Computed values

Crystal & Symmetry & Case & Theory & Remark & Result \\
\hline
tetragonal PdO & - & cell and coordinates from the r²SCAN meta-GGA & r2SCAN & it has a gap, or nearly one, in some functional, so may be no metal & ballistic conductance per unit area across the (001) plane 0.0883 ×10¹⁵ S/m²; ballistic conductance per unit area across the (100) plane 0.118 ×10¹⁵ S/m²; ballistic conductance per unit area across the (110) plane 0.122 ×10¹⁵ S/m²; ballistic conductance per unit area across the (101) plane 0.114 ×10¹⁵ S/m²; ballistic conductance per unit area across the (111) plane 0.120 ×10¹⁵ S/m² \\
Al₃Y₅C₄ & P4/mbm, tetragonal & cell and coordinates from the r²SCAN meta-GGA & HSE06 & - & ballistic conductance per unit area across the (001) plane 0.255 ×10¹⁵ S/m²; ballistic conductance per unit area across the (100) plane 0.194 ×10¹⁵ S/m²; ballistic conductance per unit area across the (110) plane 0.205 ×10¹⁵ S/m²; ballistic conductance per unit area across the (101) plane 0.253 ×10¹⁵ S/m²; ballistic conductance per unit area across the (111) plane 0.251 ×10¹⁵ S/m² \\
In₃Mg & Pm3̄m, cubic & - & PBEsol & not checked against measurements & ballistic conductance per unit area across the (001) plane 0.798 ×10¹⁵ S/m²; ballistic conductance per unit area across the (110) plane 0.814 ×10¹⁵ S/m²; ballistic conductance per unit area across the (111) plane 0.799 ×10¹⁵ S/m²; mean ballistic G/A, averaged over all planes 0.806 ×10¹⁵ S/m² \\
LaIr3B2 & P6/mmm & r2SCAN structure & HSE06 & - & ballistic conductance per unit area across the (0001) plane 0.400 ×10¹⁵ S/m²; ballistic conductance per unit area across the (101̄0) plane 0.297 ×10¹⁵ S/m²; ballistic conductance per unit area across the (112̄0) plane 0.293 ×10¹⁵ S/m²; ballistic conductance per unit area across the (101̄1) plane 0.377 ×10¹⁵ S/m² \\
Ni₂Lu₃Ge₃ & Cmcm, orthorhombic & structure optimized with r2SCAN, axes chosen so that c > b > a & r²SCAN + spin-orbit coupling & - & ballistic conductance per unit area across the (111) plane 0.301 ×10¹⁵ S/m² \\
AlNb₂C MAX phase & - & - & r2SCAN & not checked against measurements & ballistic conductance per unit area across the (0001) plane 0.258 ×10¹⁵ S/m²; ballistic conductance per unit area across the (101̄0) plane 0.663 ×10¹⁵ S/m²; ballistic conductance per unit area across the (112̄0) plane 0.673 ×10¹⁵ S/m²; ballistic conductance per unit area across the (101̄1) plane 0.656 ×10¹⁵ S/m²; mean ballistic G/A, averaged over all planes 0.563 ×10¹⁵ S/m² \\
AlB2-type Ga₂Ba & P6/mmm, hexagonal & cell and coordinates from the r²SCAN meta-GGA & HSE06 & - & ballistic conductance per unit area across the (0001) plane 0.118 ×10¹⁵ S/m²; ballistic conductance per unit area across the (101̄0) plane 0.326 ×10¹⁵ S/m²; ballistic conductance per unit area across the (112̄0) plane 0.322 ×10¹⁵ S/m²; ballistic conductance per unit area across the (101̄1) plane 0.281 ×10¹⁵ S/m² \\
AlPtHf & P6̄2m, hexagonal & cell and coordinates from the r²SCAN meta-GGA & PBEsol & - & ballistic conductance per unit area across the (0001) plane 0.673 ×10¹⁵ S/m²; ballistic conductance per unit area across the (101̄0) plane 0.334 ×10¹⁵ S/m²; ballistic conductance per unit area across the (112̄0) plane 0.331 ×10¹⁵ S/m²; ballistic conductance per unit area across the (101̄1) plane 0.607 ×10¹⁵ S/m² \\
β-Ta₂H & - & structure optimized with r2SCAN, axes chosen so that c > b > a & r2SCAN & - & ballistic conductance per unit area across the (001) plane 0.752 ×10¹⁵ S/m²; ballistic conductance per unit area across the (100) plane 0.923 ×10¹⁵ S/m²; ballistic conductance per unit area across the (010) plane 0.771 ×10¹⁵ S/m²; ballistic conductance per unit area across the (110) plane 0.852 ×10¹⁵ S/m²; ballistic conductance per unit area across the (101) plane 0.861 ×10¹⁵ S/m²; ballistic conductance per unit area across the (011) plane 0.812 ×10¹⁵ S/m² \\
Cu₂LiP₂ & I4/mmm, tetragonal & cell and coordinates from the r²SCAN meta-GGA & PBEsol & - & ballistic conductance per unit area across the (001) plane 0.435 ×10¹⁵ S/m²; ballistic conductance per unit area across the (100) plane 0.411 ×10¹⁵ S/m²; ballistic conductance per unit area across the (110) plane 0.449 ×10¹⁵ S/m²; ballistic conductance per unit area across the (101) plane 0.428 ×10¹⁵ S/m²; ballistic conductance per unit area across the (111) plane 0.442 ×10¹⁵ S/m² \\
h-TiAl₂ & - & with lattice parameters ordered a < b & HSE06 & not checked against measurements & ballistic conductance per unit area across the (001) plane 0.334 ×10¹⁵ S/m²; ballistic conductance per unit area across the (100) plane 0.471 ×10¹⁵ S/m²; ballistic conductance per unit area across the (010) plane 0.407 ×10¹⁵ S/m²; ballistic conductance per unit area across the (110) plane 0.457 ×10¹⁵ S/m²; ballistic conductance per unit area across the (101) plane 0.420 ×10¹⁵ S/m²; ballistic conductance per unit area across the (011) plane 0.340 ×10¹⁵ S/m² \\
IrSn2 & Fm-3m & r2SCAN structure & r²SCAN + spin-orbit coupling & - & ballistic conductance per unit area across the (001) plane 0.554 ×10¹⁵ S/m²; ballistic conductance per unit area across the (110) plane 0.584 ×10¹⁵ S/m²; ballistic conductance per unit area across the (111) plane 0.609 ×10¹⁵ S/m² \\
IrSc₂ & Fd3̄m, cubic & cell and coordinates from the r²SCAN meta-GGA & PBEsol & - & ballistic conductance per unit area across the (001) plane 0.246 ×10¹⁵ S/m²; ballistic conductance per unit area across the (110) plane 0.250 ×10¹⁵ S/m²; ballistic conductance per unit area across the (111) plane 0.248 ×10¹⁵ S/m² \\
MoHfGe & Pnma, orthorhombic & structure optimized with r2SCAN, axes chosen so that c > a > b & HSE06 & - & ballistic conductance per unit area across the (111) plane 0.280 ×10¹⁵ S/m² \\
NiScSi₃ & Cmmm, orthorhombic & r2SCAN-relaxed structure, c < a < b & HSE06 & - & ballistic conductance per unit area across the (111) plane 0.443 ×10¹⁵ S/m² \\
AgSr & Pnma, orthorhombic & r2SCAN-relaxed structure, b < c < a & r2SCAN & - & ballistic conductance per unit area across the (111) plane 0.345 ×10¹⁵ S/m² \\
Pt₂LuSi₂ & I4/mmm, tetragonal & cell and coordinates from the r²SCAN meta-GGA & PBEsol & - & ballistic conductance per unit area across the (001) plane 0.726 ×10¹⁵ S/m²; ballistic conductance per unit area across the (100) plane 0.625 ×10¹⁵ S/m²; ballistic conductance per unit area across the (110) plane 0.617 ×10¹⁵ S/m²; ballistic conductance per unit area across the (101) plane 0.658 ×10¹⁵ S/m²; ballistic conductance per unit area across the (111) plane 0.636 ×10¹⁵ S/m² \\
LaSn2 & Cmmm & r2SCAN structure, axes a < c < b & r2SCAN & - & ballistic conductance per unit area across the (111) plane 0.410 ×10¹⁵ S/m² \\
PbPdY & P6̄2m, hexagonal & cell and coordinates from the r²SCAN meta-GGA & PBEsol & - & ballistic conductance per unit area across the (0001) plane 0.434 ×10¹⁵ S/m²; ballistic conductance per unit area across the (101̄0) plane 0.166 ×10¹⁵ S/m²; ballistic conductance per unit area across the (112̄0) plane 0.163 ×10¹⁵ S/m²; ballistic conductance per unit area across the (101̄1) plane 0.390 ×10¹⁵ S/m² \\
Lu6Ni2Sn & Immm & r2SCAN structure, axes a < b < c & PBEsol & - & ballistic conductance per unit area across the (001) plane 0.190 ×10¹⁵ S/m²; ballistic conductance per unit area across the (100) plane 0.221 ×10¹⁵ S/m²; ballistic conductance per unit area across the (010) plane 0.198 ×10¹⁵ S/m²; ballistic conductance per unit area across the (110) plane 0.210 ×10¹⁵ S/m²; ballistic conductance per unit area across the (101) plane 0.210 ×10¹⁵ S/m²; ballistic conductance per unit area across the (011) plane 0.194 ×10¹⁵ S/m² \\
AuHf & P4/nmm, tetragonal & cell and coordinates from the r²SCAN meta-GGA & HSE06 & - & ballistic conductance per unit area across the (001) plane 0.344 ×10¹⁵ S/m²; ballistic conductance per unit area across the (100) plane 0.581 ×10¹⁵ S/m²; ballistic conductance per unit area across the (110) plane 0.550 ×10¹⁵ S/m²; ballistic conductance per unit area across the (101) plane 0.547 ×10¹⁵ S/m²; ballistic conductance per unit area across the (111) plane 0.525 ×10¹⁵ S/m² \\
InNiLa & P6̄2m, hexagonal & cell and coordinates from the r²SCAN meta-GGA & HSE06 & - & ballistic conductance per unit area across the (0001) plane 0.583 ×10¹⁵ S/m²; ballistic conductance per unit area across the (101̄0) plane 0.338 ×10¹⁵ S/m²; ballistic conductance per unit area across the (112̄0) plane 0.335 ×10¹⁵ S/m²; ballistic conductance per unit area across the (101̄1) plane 0.545 ×10¹⁵ S/m² \\
BaLi₂Si & Pmmn, orthorhombic & r2SCAN-relaxed structure, a < c < b & r²SCAN + spin-orbit coupling & its Fermi surface is small, so slight doping could change this greatly & ballistic conductance per unit area across the (111) plane 0.0376 ×10¹⁵ S/m² \\
Pt2Ga & Pmma & r2SCAN structure, axes b < c < a & r²SCAN + spin-orbit coupling & - & ballistic conductance per unit area across the (111) plane 0.129 ×10¹⁵ S/m² \\
Bi₅HfLa₃ & P6₃/mcm, hexagonal & cell and coordinates from the r²SCAN meta-GGA & HSE06 & without dispersion, so weakly bound layers or chains may lie too far apart & ballistic conductance per unit area across the (0001) plane 0.264 ×10¹⁵ S/m²; ballistic conductance per unit area across the (101̄0) plane 0.105 ×10¹⁵ S/m²; ballistic conductance per unit area across the (112̄0) plane 0.107 ×10¹⁵ S/m²; ballistic conductance per unit area across the (101̄1) plane 0.233 ×10¹⁵ S/m² \\
Ni₅SrP₃ & Cmcm, orthorhombic & r2SCAN-relaxed structure, a < c < b & PBEsol & - & ballistic conductance per unit area across the (111) plane 0.417 ×10¹⁵ S/m² \\
211 MAX phase AlV₂C & - & - & r2SCAN & not checked against measurements & ballistic conductance per unit area across the (0001) plane 0.331 ×10¹⁵ S/m²; ballistic conductance per unit area across the (101̄0) plane 0.759 ×10¹⁵ S/m²; ballistic conductance per unit area across the (112̄0) plane 0.758 ×10¹⁵ S/m²; ballistic conductance per unit area across the (101̄1) plane 0.750 ×10¹⁵ S/m²; mean ballistic G/A, averaged over all planes 0.647 ×10¹⁵ S/m² \\
LaTe₃ & Cmcm, orthorhombic & r2SCAN-relaxed structure, a < c < b & PBEsol & without dispersion, so weakly bound layers or chains may lie too far apart & ballistic conductance per unit area across the (001) plane 0.472 ×10¹⁵ S/m²; ballistic conductance per unit area across the (100) plane 0.471 ×10¹⁵ S/m²; ballistic conductance per unit area across the (010) plane 0.0228 ×10¹⁵ S/m²; ballistic conductance per unit area across the (110) plane 0.465 ×10¹⁵ S/m²; ballistic conductance per unit area across the (101) plane 0.393 ×10¹⁵ S/m²; ballistic conductance per unit area across the (011) plane 0.465 ×10¹⁵ S/m² \\
CaLiSi₂ & Pnma, orthorhombic & structure optimized with r2SCAN, axes chosen so that c > a > b & HSE06 & - & ballistic conductance per unit area across the (001) plane 0.183 ×10¹⁵ S/m²; ballistic conductance per unit area across the (100) plane 0.208 ×10¹⁵ S/m²; ballistic conductance per unit area across the (010) plane 0.362 ×10¹⁵ S/m²; ballistic conductance per unit area across the (110) plane 0.354 ×10¹⁵ S/m²; ballistic conductance per unit area across the (101) plane 0.195 ×10¹⁵ S/m²; ballistic conductance per unit area across the (011) plane 0.349 ×10¹⁵ S/m² \\
Rh₃Ti & Pm3̄m, cubic & - & HSE06 & not checked against measurements & ballistic conductance per unit area across the (001) plane 0.935 ×10¹⁵ S/m²; ballistic conductance per unit area across the (110) plane 0.943 ×10¹⁵ S/m²; ballistic conductance per unit area across the (111) plane 0.980 ×10¹⁵ S/m²; mean ballistic G/A, averaged over all planes 0.956 ×10¹⁵ S/m² \\
Rh₃LaB₂ & P6/mmm, hexagonal & cell and coordinates from the r²SCAN meta-GGA & LAK & - & ballistic conductance per unit area across the (0001) plane 1.08 ×10¹⁵ S/m²; ballistic conductance per unit area across the (101̄0) plane 0.415 ×10¹⁵ S/m²; ballistic conductance per unit area across the (112̄0) plane 0.419 ×10¹⁵ S/m²; ballistic conductance per unit area across the (101̄1) plane 0.938 ×10¹⁵ S/m² \\
ReTaSi & P6̄2m, hexagonal & cell and coordinates from the r²SCAN meta-GGA & HSE06 & - & ballistic conductance per unit area across the (0001) plane 0.500 ×10¹⁵ S/m²; ballistic conductance per unit area across the (101̄0) plane 0.347 ×10¹⁵ S/m²; ballistic conductance per unit area across the (112̄0) plane 0.352 ×10¹⁵ S/m²; ballistic conductance per unit area across the (101̄1) plane 0.495 ×10¹⁵ S/m² \\